DFT results

Ca3Au4 (space group R-3) by DFT (r2SCAN) => electronic DOS in a window of about ±0.4 eV centered on the Fermi energy 0.410 states/eV per atom